First-principles data

Calculations on Si–C bond breaking by HF₂⁻ ions in aqueous solution for SiF₃–CH₂NH₂, a cluster model of an unexposed or plasma-treated low-k dielectric film (plus 3 explicit H2O, etchant conc. 1 M, proceeding associatively) with LC-ωPBE-D3(BJ)/SMD//B3LYP-D4 (remark: this method missed its lab check; the change with temperature is unreliable) yield a base-10 logarithm of the per-bond Eyring rate in s⁻¹ at 80 °C and an etchant concentration of 1 mol L⁻¹ of -6.4.
Calculations on the Si(CH₂CH₂CF₃)(OH)₂-OSiH₃ cluster (modelling a low-k film or a silane monolayer) undergoing Si-O bond cleavage by HF₂⁻ in water (plus 3 explicit H2O, etchant conc. 1 M, proceeding associatively) with ωB97M-V/C-PCM//B3LYP-D4 (remark: this method missed its lab check; the change with temperature is unreliable) yield a base-10 logarithm of the per-bond Eyring rate in s⁻¹ at 80 °C and an etchant concentration of 1 mol L⁻¹ of 2.8.
With ωB97M-V/C-PCM//B3LYP-D4, we obtain for the reaction of the OH⁻ anion with GaCl₂(H₂O)–SbH₂ (model compound for GaSb) that cleaves the Ga–Sb linkage in water (extra explicit H2O: 3, etchant: 1 mol/L, reaction type: hydrolysis) (remark: this method missed its lab check; the change with temperature is unreliable; the metal has fewer neighbors than in many solids, so may react far more easily than its film; the metal may hold too few waters; ωB97M-V's barriers on metals are below measured ones) a base-10 logarithm of the per-bond Eyring rate in s⁻¹ at 80 °C and an etchant concentration of 1 mol L⁻¹ of -0.3.
Calculations on Ge–N bond cleavage in GeF₃-NH₂ (a cluster model of an oxidized germanium nitride surface) by H₃PO₄ in aqueous solution (plus 3 explicit H2O, etchant conc. 1 M, proceeding associatively) with LC-ωPBE-D3(BJ)/SMD//B3LYP-D4 (remark: this method missed its lab check; the change with temperature is unreliable) yield a base-10 logarithm of the per-bond Eyring rate in s⁻¹ at 80 °C and an etchant concentration of 1 mol L⁻¹ of -1.0 and a base-10 logarithm of the per-bond Eyring rate in s⁻¹ at 160 °C and an etchant concentration of 1 mol L⁻¹ of 1.5.
With r2SCAN-D4/SMD//B3LYP-D4, we obtain for the aqueous cleavage of the Ti-N bond of Ti(NH2)3-NHTi(NH2)3 (a cluster model of a nitrogen-rich nitride of Ti) by acid hydrolysis with H3O⁺ (extra explicit H2O: 3, etchant: 1 mol/L, reaction type: hydrolysis) (remark: this method missed its lab check; the change with temperature is unreliable; the metal has fewer neighbors than in many solids, so may react far more easily than its film; the metal may hold too few waters; ωB97M-V's barriers on metals are below measured ones; forms with a further bridge, which can be much lower, were left out) a base-10 logarithm of the per-bond Eyring rate in s⁻¹ at 80 °C and an etchant concentration of 1 mol L⁻¹ of 7.2 and a base-10 logarithm of the per-bond Eyring rate in s⁻¹ at 160 °C and an etchant concentration of 1 mol L⁻¹ of 8.2.
Calculations on the aqueous oxidation of the Ge-Ge bond of GeH3-GeH3 (a cluster model of germanium) by H2O2 with F⁻ (3 additional explicit water molecules, 1 M preassociated etchant, single-step oxidation) with ωB97M-V/C-PCM//B3LYP-D4 (remark: this method missed its lab check; the change with temperature is unreliable; ωB97M-V's barriers for Ge and SiGe are far above those from measured etch rates) yield a lg(k/s⁻¹) per bond from Eyring theory at 80 °C and c(preassociated etchant) = 1 mol/L of -11.9.
With LC-ωPBE-D3(BJ)/SMD//B3LYP-D4, we obtain for HCl-assisted H₂O₂ oxidation of the Si–H bond in Si(SiH₃)F₂-H in water (Si cluster model) (stepwise oxidation mechanism, with 3 additional explicit waters, etchant as a preformed complex at 1 M) (remark: this method missed its lab check; the change with temperature is unreliable) a lg(k/s⁻¹) per bond from Eyring theory at 80 °C and c(preassociated etchant) = 1 mol/L of -6.4.
Calculations on HCl-mediated aqueous cleavage of the Hf-O bond, doped/mixed HfO₂ cluster model Hf(OH)₃-OTi(OH)₃ (3 more waters included explicitly, 1 mol dm⁻³ etchant with its components already associated, metal first takes up the new ligand) with LC-ωPBE-D3(BJ)/SMD//B3LYP-D4 (remark: this method missed its lab check; the change with temperature is unreliable; the metal has fewer neighbors than in many solids, so may react far more easily than its film; the metal may hold too few waters; ωB97M-V's barriers on metals are below measured ones; forms with a further bridge, which can be much lower, were left out) yield a lg(k/s⁻¹) per bond from Eyring theory at 80 °C and c(preassociated etchant) = 1 mol/L of 2.5.
Calculations on NH₂O⁻-induced Si–H bond rupture in Si(SiH₃)₂(OH)-H (a molecular model of silicon) in aqueous media (plus 3 explicit H2O, etchant conc. 1 M, proceeding associatively) with r2SCAN-D4/SMD//B3LYP-D4 (remark: this method missed its lab check; the change with temperature is unreliable) yield a base-10 logarithm of the per-bond Eyring rate in s⁻¹ at 80 °C and an etchant concentration of 1 mol L⁻¹ of 5.8.
Calculations on HCl-induced Ti–O bond scission in Ti(OSiH₃)₂(OH)-OSiH₃ (a cluster representing titanium silicate) in water (3 more waters included explicitly, 1 mol dm⁻³ etchant with its components already associated, metal first takes up the new ligand) with r2SCAN-D4/SMD//B3LYP-D4 (remark: this method missed its lab check; the change with temperature is unreliable; the metal has fewer neighbors than in many solids, so may react far more easily than its film; the metal may hold too few waters; ωB97M-V's barriers on metals are below measured ones; forms with a further bridge, which can be much lower, were left out) yield a lg(k/s⁻¹) per bond from Eyring theory at 80 °C and c(preassociated etchant) = 1 mol/L of 4.9.
Calculations on the aqueous oxidation of the Ge-Si bond of Ge(OH)F2-SiH3 (a cluster model of SiGe) by H2O2 (3 further explicit waters, etchant at 1 mol/L, multistep oxidation) with LC-ωPBE-D3(BJ)/SMD//B3LYP-D4 (remark: this method missed its lab check; the change with temperature is unreliable; ωB97M-V's barriers for Ge and SiGe are far above those from measured etch rates) yield a base-10 logarithm of the per-bond Eyring rate in s⁻¹ at 80 °C and an etchant concentration of 1 mol L⁻¹ of -2.9.
Calculations on the reaction in which OH⁻, accompanied by N(CH₃)₄⁺, splits the Si–N bond of the silicon nitride model fragment Si(OH)₃-NHSi(OH)₃ in an aqueous medium (microsolvated by 3 additional H2O, c(preassociated etchant) = 1 mol/L, associative path) with PBE0-D3(BJ)/SMD//B3LYP-D4 (remark: this method missed its lab check; the change with temperature is unreliable; ωB97M-V's Si-N barriers are far below those from measured etch rates) yield a lg(k/s⁻¹) per bond from Eyring theory at 80 °C and c(preassociated etchant) = 1 mol/L of 4.6.
With LC-ωPBE-D3(BJ)/SMD//B3LYP-D4, we obtain for the aqueous reaction WO₂(OH)-NHWO₂OH + F⁻ (W–N cleavage, cluster model of an oxidized W nitride surface) (with 3 extra explicit water molecules and 1 M etchant, route where the new group first attaches to the metal) (remark: this method missed its lab check; the change with temperature is unreliable; the metal has fewer neighbors than in many solids, so may react far more easily than its film; the metal may hold too few waters; ωB97M-V's barriers on metals are below measured ones; forms with a further bridge, which can be much lower, were left out) a base-10 logarithm of the per-bond Eyring rate in s⁻¹ at 80 °C and an etchant concentration of 1 mol L⁻¹ of 7.9.
Calculations on the aqueous cleavage of the Ga-O bond of Ga(OH)2(H2O)-OSn(OH)3 (a cluster model of an oxide of In, Ga, Zn or Sn, such as IGZO or ITO) by oxalic acid (with 3 extra explicit water molecules and 1 M etchant, route where the new group first attaches to the metal) with LC-ωPBE-D3(BJ)/SMD//B3LYP-D4 (remark: this method missed its lab check; the change with temperature is unreliable; the metal has fewer neighbors than in many solids, so may react far more easily than its film; the metal may hold too few waters; ωB97M-V's barriers on metals are below measured ones; forms with a further bridge, which can be much lower, were left out) yield a base-10 logarithm of the per-bond Eyring rate in s⁻¹ at 80 °C and an etchant concentration of 1 mol L⁻¹ of 5.2.
Calculations on Hf–O bond scission in Hf(OH)₃-OHf(OH)₃, a molecular model of HfO₂, via acidic hydrolysis with H₃O⁺ in water (extra explicit H2O: 2, etchant: 1 mol/L, reaction type: hydrolysis) with ωB97M-V/C-PCM//B3LYP-D4 (remark: this method missed its lab check; the change with temperature is unreliable; the metal has fewer neighbors than in many solids, so may react far more easily than its film; the metal may hold too few waters; ωB97M-V's barriers on metals are below measured ones; forms with a further bridge, which can be much lower, were left out) yield a base-10 logarithm of the per-bond Eyring rate in s⁻¹ at 80 °C and an etchant concentration of 1 mol L⁻¹ of 3.8 and a base-10 logarithm of the per-bond Eyring rate in s⁻¹ at 160 °C and an etchant concentration of 1 mol L⁻¹ of 5.6.
With LC-ωPBE-D3(BJ)/SMD//B3LYP-D4, we obtain for Si-C cleavage by H₃PO₄(aq) in Si(OH)F₂-CH₂SiH₃ (cluster model for SiC or SiCO) (plus 3 explicit H2O, etchant conc. 1 M, proceeding associatively) (remark: this method missed its lab check; the change with temperature is unreliable) a base-10 logarithm of the per-bond Eyring rate in s⁻¹ at 80 °C and an etchant concentration of 1 mol L⁻¹ of -12.7 and a base-10 logarithm of the per-bond Eyring rate in s⁻¹ at 160 °C and an etchant concentration of 1 mol L⁻¹ of -10.1.
Calculations on HO₂⁻ oxidation of the Si-Si bond in SiH₃-SiH₃, a cluster model of silicon, in water (1 M etchant solution, multistep oxidation mechanism, no additional H₂O modeled explicitly) with r2SCAN-D4/SMD//B3LYP-D4 (remark: this method missed its lab check; the change with temperature is unreliable; with so few waters the barrier may be far off) yield a base-10 logarithm of the per-bond Eyring rate in s⁻¹ at 80 °C and an etchant concentration of 1 mol L⁻¹ of 7.7.
With LC-ωPBE-D3(BJ)/SMD//B3LYP-D4, we obtain for the Ge–Ge bond-breaking reaction of N(CH₃)₄⁺/OH⁻ with GeH(OH)₂-GeH₃, a cluster model for germanium, in water (microsolvated by 3 additional H2O, c(preassociated etchant) = 1 mol/L, associative path) (remark: this method missed its lab check; the change with temperature is unreliable; ωB97M-V's barriers for Ge and SiGe are far above those from measured etch rates) a lg(k/s⁻¹) per bond from Eyring theory at 80 °C and c(preassociated etchant) = 1 mol/L of 0.1.
Calculations on the aqueous cleavage of the Si-N bond of Si(NH2)2F-NHSiH3 (a cluster model of silicon nitride) by OH⁻ (6 further explicit waters, etchant at 1 mol/L, associative path) with r2SCAN-D4/SMD//B3LYP-D4 (remark: this method missed its lab check; the change with temperature is unreliable; ωB97M-V's Si-N barriers are far below those from measured etch rates) yield a base-10 logarithm of the per-bond Eyring rate in s⁻¹ at 80 °C and an etchant concentration of 1 mol L⁻¹ of 5.3.
Calculations on the wet-etch step in which HF in water breaks the Y-O bond of the Y₂O₃ cluster model YF₂(H₂O)-OY(OH)₂(H₂O) (with 3 extra explicit water molecules and 1 M etchant, route where the new group first attaches to the metal) with r2SCAN-D4/SMD//B3LYP-D4 (remark: this method missed its lab check; the change with temperature is unreliable; the metal has fewer neighbors than in many solids, so may react far more easily than its film; the metal may hold too few waters; ωB97M-V's barriers on metals are below measured ones; forms with a further bridge, which can be much lower, were left out) yield a base-10 logarithm of the per-bond Eyring rate in s⁻¹ at 80 °C and an etchant concentration of 1 mol L⁻¹ of 8.3.
Calculations on the aqueous cleavage of the Si-Si bond of SiHF2-SiH3 (a cluster model of silicon) by water (helped by H3PO4) (3 further explicit waters, etchant at 1 mol/L, associative path) with PBE0-D3(BJ)/SMD//B3LYP-D4 (remark: this method missed its lab check; the change with temperature is unreliable) yield a base-10 logarithm of the per-bond Eyring rate in s⁻¹ at 80 °C and an etchant concentration of 1 mol L⁻¹ of -3.0 and a base-10 logarithm of the per-bond Eyring rate in s⁻¹ at 160 °C and an etchant concentration of 1 mol L⁻¹ of -2.0.
Calculations on the splitting of MoO₂(OH)-OMoO₂OH (model cluster for MoO₃) at its Mo–O bond by aqueous HF with two etchant molecules taking part (3 more waters included explicitly, 1 mol dm⁻³ etchant with its components already associated, metal first takes up the new ligand) with PBE0-D3(BJ)/SMD//B3LYP-D4 (remark: this method missed its lab check; the change with temperature is unreliable; a lower path may exist; the metal has fewer neighbors than in many solids, so may react far more easily than its film; the metal may hold too few waters; ωB97M-V's barriers on metals are below measured ones; forms with a further bridge, which can be much lower, were left out) yield a lg(k/s⁻¹) per bond from Eyring theory at 80 °C and c(preassociated etchant) = 1 mol/L of 6.1.
Calculations on H₂O₂ cleavage of the Ga-N bond in GaF₂(H₂O)-NHGa(OH)₂(H₂O), a cluster model of GaN, in aqueous solution, with the O-O bond of H₂O₂ left intact (with 3 extra explicit water molecules and 1 M etchant, route where the new group first attaches to the metal) with PBE0-D3(BJ)/SMD//B3LYP-D4 (remark: this method missed its lab check; the change with temperature is unreliable; the metal has fewer neighbors than in many solids, so may react far more easily than its film; the metal may hold too few waters; ωB97M-V's barriers on metals are below measured ones; forms with a further bridge, which can be much lower, were left out) yield a base-10 logarithm of the per-bond Eyring rate in s⁻¹ at 80 °C and an etchant concentration of 1 mol L⁻¹ of 0.1.
With ωB97M-V/C-PCM//B3LYP-D4, we obtain for rupture of the silicon–oxygen bond of the low-k organosilicate model compound Si(CH₃)(OH)₂-OSiH₃ by HF in an aqueous medium (plus 4 explicit H2O, etchant conc. 1 M, proceeding associatively) (remark: this method missed its lab check; the change with temperature is unreliable) a base-10 logarithm of the per-bond Eyring rate in s⁻¹ at 80 °C and an etchant concentration of 1 mol L⁻¹ of 0.7.